First-principles data

At the PBEsol + defect scattering theory level, Cl at a vacancy of Al near Al on Sc's site in ScAl (Pm-3m) (remark: not checked against measurements; may not be converged with the cell's size; may depend on the cell's size) shows a residual resistivity in the dilute limit of 53.7 μΩ cm per at.%.

According to LAK + defect scattering theory, one added atom of chlorine in cobalt disilicide (Fm-3m) (occupying a Co site after displacing its Co atom) (remark: not checked against measurements; less reliable, as a host atom has left its site; probably only metastable against splitting into two defects) has a residual resistivity in the dilute limit of 22.7 μΩ cm per at.%.

According to RPBE + defect scattering theory, the complex formed by a vacancy on the nickel sublattice and a nitrogen interstitial (V_{Ni}–Nᵢ) in Al₃Ni (Pnma) (remark: not checked against measurements) has a residual resistivity in the dilute limit (averaged over directions) of 41.0 μΩ cm per at.%.

At the r2SCAN + defect scattering theory level, one added atom of chlorine in Al₃Lu (Pm-3m) (occupying an Al site after displacing its Al atom) (remark: not checked against measurements; a host atom left its site as it relaxed) shows a residual resistivity in the dilute limit of 33.4 μΩ cm per at.%.

At the PBEsol + defect scattering theory level, H at a vacancy of Ru near Ru on Al's site in ruthenium monoaluminide (Pm-3m) (remark: not checked against measurements; it's magnetic in only some functionals) shows a residual resistivity in the dilute limit of 13.5 μΩ cm per at.%.

At the RPBE + defect scattering theory level, one added atom of molybdenum in trimolybdenum silicide (Pm-3n) (occupying a Si site after displacing its Si atom) (remark: not checked against measurements; less reliable, as a host atom has left its site) shows a residual resistivity in the dilute limit of 49.5 μΩ cm per at.%.

According to PBEsol + defect scattering theory, F at a vacancy of Cu near Cu on Al's site in CuAl (C2/m) (substituting one 2d Al atom, β = 125°) (remark: not checked against measurements; another form has nearly the same energy) has a residual resistivity in the dilute limit (averaged over directions) of 19.6 μΩ cm per at.%.

According to RPBE + defect scattering theory, the rearranged defect originating from C_Al in Al₂Ti (Cmmm) (started at Al(2b), a < b convention) (remark: not checked against measurements; a host atom left its site as it relaxed) has a residual resistivity in the dilute limit (averaged over directions) of 69.7 μΩ cm per at.%.

According to LAK + defect scattering theory, one added atom of silicon in palladium monosilicide (Pnma) (occupying a Pd site after displacing its Pd atom) (remark: not checked against measurements; less reliable, as a host atom has left its site) has a residual resistivity in the dilute limit (averaged over directions) of 38.9 μΩ cm per at.%.

According to r2SCAN + defect scattering theory, the rearranged defect that replaces one Cu with Cl in Cu₂Al₃ (P-3m1) (remark: not checked against measurements; less reliable, as a host atom has left its site) has a residual resistivity in the dilute limit (averaged over directions) of 34.0 μΩ cm per at.%, a residual resistivity in the dilute limit (along a) of 31.6 μΩ cm per at.% and a residual resistivity in the dilute limit (along c) of 38.6 μΩ cm per at.%.

At the RPBE + defect scattering theory level, interstitial B next to a vacancy of Au in Au (Fm-3m) (remark: another form has nearly the same energy) shows a residual resistivity in the dilute limit of 6.05 μΩ cm per at.%.

According to PBEsol + defect scattering theory, N at a vacancy of Pt near Pt on Al's site in PtAl2 (Fm-3m) (remark: not checked against measurements) has a residual resistivity in the dilute limit of 17.7 μΩ cm per at.%.

At the RPBE + defect scattering theory level, the complex formed by a vacancy on the aluminum sublattice and an oxygen interstitial (V_{Al}–Oᵢ) in Pt₂Al₃ (P-3m1) (V_Al on the 1a site) (remark: not checked against measurements; only metastable, as the same atoms are lower as a pair) shows a residual resistivity in the dilute limit (averaged over directions) of 38.5 μΩ cm per at.%.

According to PBEsol + defect scattering theory, the complex formed by a vacancy on the aluminum sublattice and an oxygen interstitial (V_{Al}–Oᵢ) in AuAl (P2₁/m) (vacancy at the Al 2e site (NN Au at 2.59 Å), cell angle β = 92°) (remark: not checked against measurements; only metastable, as the same atoms are lower as a pair) has a residual resistivity in the dilute limit (averaged over directions) of 27.4 μΩ cm per at.%.

According to PBEsol + defect scattering theory, the complex formed by a vacancy on the calcium sublattice and a nitrogen interstitial (V_{Ca}–Nᵢ) in Al₄Ca (I4/mmm) (remark: not checked against measurements; probably only metastable against splitting into two defects) has a residual resistivity in the dilute limit (averaged over directions) of 34.8 μΩ cm per at.%.

According to r2SCAN + defect scattering theory, the complex formed by a vacancy on the copper sublattice and a fluorine interstitial (V_{Cu}–Fᵢ) in copper dialuminide (I4/mcm) (in a hole beside the vacant site) (remark: not checked against measurements; another form has nearly the same energy) has a residual resistivity in the dilute limit (averaged over directions) of 7.72 μΩ cm per at.%, a residual resistivity in the dilute limit (along a) of 8.15 μΩ cm per at.% and a residual resistivity in the dilute limit (along c) of 6.85 μΩ cm per at.%.

At the r2SCAN + defect scattering theory level, the complex formed by a vacancy on the aluminum sublattice and a carbon interstitial (V_{Al}–Cᵢ) in ZrAl (Cmcm) (in a hole beside the vacant site) (remark: not checked against measurements) shows a residual resistivity in the dilute limit (averaged over directions) of 36.0 μΩ cm per at.%, a residual resistivity in the dilute limit (along a) of 15.2 μΩ cm per at.%, a residual resistivity in the dilute limit (along b) of 50.1 μΩ cm per at.% and a residual resistivity in the dilute limit (along c) of 42.6 μΩ cm per at.%.

At the PBEsol + defect scattering theory level, the complex formed by a single vacancy and a nitrogen interstitial (V_{Ag}–Nᵢ) in metallic silver (Fm-3m) shows a residual resistivity in the dilute limit of 10.3 μΩ cm per at.%.

According to LAK + defect scattering theory, the complex formed by a vacancy on the aluminum sublattice and a nitrogen interstitial (V_{Al}–Nᵢ) in gold dialuminide (Fm-3m) (remark: not checked against measurements; spin-orbit coupling would change it; only metastable, as the same atoms are lower as a pair) has a residual resistivity in the dilute limit of 23.0 μΩ cm per at.%.

According to LAK + defect scattering theory, interstitial O next to a vacancy of Al in Al3Sc (Pm-3m) (in a hole beside the vacant site) (remark: not checked against measurements) has a residual resistivity in the dilute limit of 19.8 μΩ cm per at.%.

According to RPBE + defect scattering theory, one added atom of ruthenium in Ru₂Si (Pnma) (occupying a Si site after displacing its Si atom) (remark: not checked against measurements; less reliable, as a host atom has left its site; may depend on the cell's size) has a residual resistivity in the dilute limit (averaged over directions) of 112 μΩ cm per at.%.

According to LAK + defect scattering theory, the complex formed by a vacancy on the calcium sublattice and a carbon interstitial (V_{Ca}–Cᵢ) in calcium monosilicide (Cmcm) (in a hole beside the vacant site) (remark: not checked against measurements) has a residual resistivity in the dilute limit (averaged over directions) of 94.5 μΩ cm per at.%.

At the RPBE + defect scattering theory level, one added atom of hafnium in hafnium monosilicide (Pnma) (occupying a Si site after displacing its Si atom) (remark: not checked against measurements; only the initial slope, as a whole at.% may add far less; less reliable, as a host atom has left its site; spin-orbit coupling would change it) shows a residual resistivity in the dilute limit (averaged over directions) of 125 μΩ cm per at.%.

At the r2SCAN + defect scattering theory level, P on Si's site near Si on Ti's site in titanium monosilicide (Pnma) (remark: not checked against measurements; only the initial slope, as a whole at.% may add far less) shows a residual resistivity in the dilute limit (averaged over directions) of 70.2 μΩ cm per at.%, a residual resistivity in the dilute limit (along a) of 74.1 μΩ cm per at.%, a residual resistivity in the dilute limit (along b) of 64.4 μΩ cm per at.% and a residual resistivity in the dilute limit (along c) of 72.1 μΩ cm per at.%.